calcium- and zirconium-codoped wurtzite GaN, with 8.33% and 8.33% of cation sites occupied, respectively, (0001) film at +2% biaxial strain, one quasi-random Ga40Ca4Zr4N48 cell
functional: r2SCAN meta-GGA
remark: the same calculation in r2SCAN+rVV10 missed its lab check
in-plane optical dielectric constant (perpendicular to c): 5.86
electronic dielectric constant along [0001]: 5.93

gallium- and lanthanum-codoped wurtzite AlN, with 16.7% and 16.7% of cation sites occupied, respectively, stress-free, one quasi-random Al32Ga8La8N48 cell
functional: DFT (PBEsol)
remark: the same calculation in r2SCAN+rVV10 missed its lab check
in-plane optical dielectric constant (perpendicular to c): 5.91
electronic dielectric constant along [0001]: 5.97

magnesium- and zirconium-codoped wurtzite Al<sub>0.75</sub>Sc<sub>0.25</sub>N, with 8.33% and 8.33% of cation sites occupied, respectively, stress-free, one quasi-random Al28Sc12Zr4Mg4N48 cell
functional: r2SCAN+rVV10
remark: this method missed its lab check
in-plane optical dielectric constant (perpendicular to c): 5.12
electronic dielectric constant along [0001]: 5.40

wurtzite AlN doped with 8.33% B on the cation sites, with the dopants aligned in continuous columns along the c axis, stress-free, Al44B4N48 cell
functional: HSE06 hybrid DFT
remark: the same calculation in r2SCAN+rVV10 missed its lab check
in-plane optical dielectric constant (perpendicular to c): 4.20
electronic dielectric constant along [0001]: 4.37

Al<sub>0.75</sub>Sc<sub>0.25</sub>N (wurtzite), Si content 6.25% of cation sites, compensating cation vacancies 2.08% of cation sites, (0001) film at -1% biaxial strain, one quasi-random Al32Sc12Si3N48 cell
functional: DFT-LDA
remark: the same calculation in r2SCAN+rVV10 missed its lab check
in-plane optical dielectric constant (perpendicular to c): 5.15
electronic dielectric constant along [0001]: 5.41

wurtzite GaN doped with 8.33% Sb on the cation sites, stress-free, one quasi-random Ga44Sb4N48 cell
functional: r2SCAN meta-GGA
remark: the same calculation in r2SCAN+rVV10 missed its lab check
in-plane optical dielectric constant (perpendicular to c): 6.10
electronic dielectric constant along [0001]: 6.39

wurtzite Al<sub>0.75</sub>Sc<sub>0.25</sub>N doped with 8.33% Ga on the cation sites, (0001) film at +2% biaxial strain, one quasi-random Al32Sc12Ga4N48 cell
functional: r2SCAN meta-GGA
remark: the same calculation in r2SCAN+rVV10 missed its lab check
in-plane optical dielectric constant (perpendicular to c): 4.91
electronic dielectric constant along [0001]: 5.14

calcium- and silicon-codoped wurtzite AlN, with 12.5% and 12.5% of cation sites occupied, respectively, stress-free, one quasi-random Al36Ca6Si6N48 cell
functional: r2SCAN meta-GGA
remark: the same calculation in r2SCAN+rVV10 missed its lab check
in-plane optical dielectric constant (perpendicular to c): 4.41
electronic dielectric constant along [0001]: 4.53

wurtzite Al0.75Sc0.25N with Ga on 50% of the cation sites, stress-free, one quasi-random Ga24Sc12Al12N48 cell
functional: r2SCAN+rVV10
remark: this method missed its lab check
in-plane optical dielectric constant (perpendicular to c): 5.36
electronic dielectric constant along [0001]: 5.54

wurtzite AlN with Zn on 16.7% of the cation sites and Zr on 16.7% of the cation sites, (0001) film at +3% biaxial strain, one quasi-random Al32Zn8Zr8N48 cell
functional: r2SCAN+rVV10
remark: this method missed its lab check
in-plane optical dielectric constant (perpendicular to c): 5.30
electronic dielectric constant along [0001]: 5.49

wurtzite Al0.75Sc0.25N with Be on 18.8% of the cation sites and compensating vacancies on 6.25% of the N sites, stress-free, one quasi-random Al27Sc12Be9N45 cell
functional: DFT-LDA
remark: the same calculation in r2SCAN+rVV10 missed its lab check
in-plane optical dielectric constant (perpendicular to c): 5.18
electronic dielectric constant along [0001]: 5.50

zinc- and zirconium-codoped wurtzite AlN, with 4.17% and 4.17% of cation sites occupied, respectively, stress-free, one quasi-random Al44Zn2Zr2N48 cell
functional: r2SCAN meta-GGA
remark: the same calculation in r2SCAN+rVV10 missed its lab check
in-plane optical dielectric constant (perpendicular to c): 4.41
electronic dielectric constant along [0001]: 4.63

wurtzite GaN doped with 4.17% Gd on the cation sites, stress-free, one quasi-random Ga46Gd2N48 cell
functional: HSE06 hybrid DFT
remark: the same calculation in r2SCAN+rVV10 missed its lab check
in-plane optical dielectric constant (perpendicular to c): 5.20
electronic dielectric constant along [0001]: 5.33

zinc- and silicon-codoped wurtzite Al<sub>0.67</sub>Sc<sub>0.33</sub>N, with 4.17% and 4.17% of cation sites occupied, respectively, stress-free, one quasi-random Al28Sc16Si2Zn2N48 cell
functional: DFT (PBEsol)
remark: the same calculation in r2SCAN+rVV10 missed its lab check
in-plane optical dielectric constant (perpendicular to c): 5.49
electronic dielectric constant along [0001]: 5.81

wurtzite Al<sub>0.67</sub>Sc<sub>0.33</sub>N doped with 16.7% La on the cation sites, (0001) film at -3% biaxial strain, one quasi-random Al24Sc16La8N48 cell
functional: r2SCAN+rVV10
remark: this method missed its lab check
in-plane optical dielectric constant (perpendicular to c): 5.87
electronic dielectric constant along [0001]: 5.96

wurtzite ZnO doped with 25% Cd on the cation sites, stress-free, one quasi-random Zn36Cd12O48 cell
functional: DFT (PBEsol)
remark: the same calculation in r2SCAN+rVV10 missed its lab check; the gap is narrow, which makes responses unsure
in-plane optical dielectric constant (perpendicular to c): 6.84
electronic dielectric constant along [0001]: 6.57

P6_3mc GaN, stress-free
functional: r2SCAN+rVV10
remark: this method missed its lab check
in-plane optical dielectric constant (perpendicular to c): 5.38
electronic dielectric constant along [0001]: 5.54

wurtzite GaN with Ca on 4.17% of the cation sites and Ti on 4.17% of the cation sites, stress-free, one quasi-random Ga44Ca2Ti2N48 cell
functional: DFT (PBEsol)
remark: the same calculation in r2SCAN+rVV10 missed its lab check
in-plane optical dielectric constant (perpendicular to c): 6.04
electronic dielectric constant along [0001]: 6.25

wurtzite AlN with Zn on 16.7% of the cation sites and Hf on 16.7% of the cation sites, (0001) film at 0% biaxial strain, one quasi-random Al32Zn8Hf8N48 cell
functional: r2SCAN meta-GGA
remark: the same calculation in r2SCAN+rVV10 missed its lab check
in-plane optical dielectric constant (perpendicular to c): 5.03
electronic dielectric constant along [0001]: 5.26

wurtzite AlN with In on 8.33% of the cation sites, with the dopants filling whole columns along c, stress-free, Al44In4N48 cell
functional: HSE06 hybrid DFT
remark: the same calculation in r2SCAN+rVV10 missed its lab check
in-plane optical dielectric constant (perpendicular to c): 4.30
electronic dielectric constant along [0001]: 4.48

wurtzite AlN with O on 12.5% of the anion sites and compensating vacancies on 4.17% of the cation sites, stress-free, Al46N42O6 cell
functional: HSE06 hybrid DFT
remark: the same calculation in r2SCAN+rVV10 missed its lab check
in-plane optical dielectric constant (perpendicular to c): 3.91
electronic dielectric constant along [0001]: 4.07

zinc- and hafnium-codoped wurtzite GaN, with 16.7% and 16.7% of cation sites occupied, respectively, (0001) film at +2% biaxial strain, one quasi-random Ga32Zn8Hf8N48 cell
functional: r2SCAN+rVV10
remark: this method missed its lab check
in-plane optical dielectric constant (perpendicular to c): 6.01
electronic dielectric constant along [0001]: 6.14

wurtzite GaN with Sr on 25% of the cation sites and Zr on 25% of the cation sites, stress-free, one quasi-random Ga24Sr12Zr12N48 cell
functional: r2SCAN meta-GGA
remark: the same calculation in r2SCAN+rVV10 missed its lab check
in-plane optical dielectric constant (perpendicular to c): 6.21
electronic dielectric constant along [0001]: 6.21

wurtzite AlN with Lu on 4.17% of the cation sites, stress-free, one quasi-random Al46Lu2N48 cell
functional: r2SCAN+rVV10
remark: this method missed its lab check
in-plane optical dielectric constant (perpendicular to c): 4.31
electronic dielectric constant along [0001]: 4.49